rev-vdW-DF2 predicts that TiSn2S4Se2 (space group Cm) has a cell volume per atom of 23.3 A^3/atom.
PBEsol+DMFT gives Fe3GaN (space group Cmcm) a highest long-lived on-site d-electron moment in the paramagnetic (PM) phase of 1.708 μB, a highest instantaneous on-site magnetic moment of the d electrons of 2.296 μB and a quasiparticle mass enhancement of 3.482.
DFT (PBEsol) gives CaZn2O3 (space group Immm) a cell volume per atom of 11.4 A^3/atom.
optB88-vdW predicts that HfTi2PdNi3P4 (space group Pm) (at 2 GPa) has a computed band-gap energy of 0.00 eV.
DFT (PBEsol) predicts that Mg3Hg2S4Se (space group I-4m2) has a computed band-gap energy of 0.71 eV.
AM05 gives LaMn2GeSi (space group I4mm) an average DOS within approximately ±0.2 eV of the Fermi level of 0.634 states/eV per atom, a near-EF spin polarization of -10.90 % and a largest atomic spin magnetic moment of 1.829 μB.
r2SCAN meta-GGA gives Re5Si (space group Cmmm) (remark: without LO-TO splitting) a highest-frequency Γ mode without LO–TO splitting of 283 cm^-1.
r2SCAN meta-GGA gives TlKIn2O2 (space group Cm) (at 4 GPa) a cell length a of 11.54 Å, a cell parameter along the b axis of 3.341 Å, a c-axis length of 6.351 Å, a mass per unit volume of 6.976 g/cm^3, an average nearest-neighbor distance of 2.354 Å and a shortest bond length from Tl to its first coordination sphere of 2.753 Å.
LAK gives wolframite InTaO4 (-1% uniaxial strain along [100]) a CBM effective mass of 1.11 m_0.
DFT (PBEsol) gives Er2SbSe (space group R-3m) a magnetic moment per atom of 1.25 μ_B/atom.
WC gives Ba2BiCl (space group R-3m) (remark: doubtful: it includes the strain energy of another functional's geometry) a formation energy per atom of -1.55 eV atom⁻¹.
DFT-LDA predicts that PuRu3C (space group Pm-3m) has an average DOS within approximately ±0.2 eV of the Fermi level of 2.025 states/eV per atom, a near-EF spin polarization of 79.46 % and a largest atomic spin magnetic moment of 4.145 μB.
MVS gives 2H-YCuO2 (space group P63/mmc) (+1.2% biaxial strain in the (10-10) plane) a CBM effective mass of 0.74 m_0.
HSE06 hybrid DFT predicts that Ru7Al3 (space group C2/m) has a formation energy per atom of -0.32 eV atom⁻¹.
DFT (PBEsol) gives Na4HgP2 (space group R-3m) (-1.5% uniaxial strain along [0001]) (remark: doubtful) a mean electronic dielectric constant ε∞ of 6.105 and a direction-averaged n(0) of 2.471.
MACE-MPA-0 (machine-learned potential) gives Cu2FeGaSe4 (space group I-42m) a frequency of the lowest Γ-point optical mode (negative values denote imaginary frequencies) of 71.42 cm^-1.